First-principles data

* Li3Cr3Te4I4 (space group No. 160): r2SCAN (remark: the magnetic order is undecided) total magnetic moment per atom 0.6 μB per atom
* TiV2O4 (space group No. 65): r2SCAN volume per atom 11 A^3/atom
* TaReGe (space group No. 46), compare: mixture: RPBE V_0 (RPBE) 16.13 A^3/atom, E_form (GGA-RPBE) -0.150 eV/atom
* MgAgSn (space group No. 216): PBE ρ_calc 5.93 g/cm3, crystal binding energy relative to isolated atoms 2.56 eV/atom, N(E_F) 0.36 per eV per atom
* CsTi2ICl4 (space group No. 12): r²SCAN+U+rVV10 decomposition energy (negative if stable) 69 meV per atom
* S3Cl (space group P-1): r²SCAN+D4 volume per atom 26 A^3/atom
* Mg2VWO6 (space group No. 1): r²SCAN+U formation energy from the elements -2.6 eV/atom
* ordered ZrSn0.5Ge0.5Te (space group No. 139): r2SCAN shear modulus 58 GPa, elastic modulus (E) 143 GPa
* WReB (space group No. 12): r2SCAN formation energy from the elements -0.2 eV/atom
* Ba2MnSiO6 (space group No. 11): r²SCAN+U (remark: the magnetic order is undecided) maximum local magnetic moment 2.62 μB, magnetic polarization J 0.24 T, energy gain of the FM state over the most stable alternative spin configuration 0.0 meV per magnetic atom
* Mn3W2Br12 (space group No. 12): r²SCAN+U+rVV10 (remark: the magnetic order is undecided) total magnetic moment per atom 0.9 μB per atom
* SrLaTiMoO6 (space group No. 4): r2SCAN ρ_calc 6.17 g/cm3, crystal binding energy relative to isolated atoms 6.45 eV/atom
* Cu5Mn4O8 (space group No. 12): r2SCAN (remark: the magnetic order is undecided) maximum local magnetic moment 3.52 μB, magnetic polarization J 0.00 T, unsigned degree of spin polarisation at E_F 0.0 %, energy gain of the FM state over the most stable alternative spin configuration -12.3 meV per magnetic atom
* KNaPdO2 (space group No. 44): HSE06 calculated direct gap E_g^dir 3.45 eV
* lithium oxalate (space group No. 14): r2SCAN volume per atom 9 A^3/atom
* ordered W0.5Mo0.5C (space group No. 25): r2SCAN ρ_calc 12.15 g/cm3, decomposition energy (negative if stable) 1 meV per atom, N(E_F) 0.175 per eV per atom